formula & space group & theory & remark & energy given off on taking up solid Si [eV per Si atom] \\
\hline
MgZnTi$_{2}$O$_{6}$ & R3, no. 146 & DFT-r2SCAN & the crystal is unstable & 3.03 \\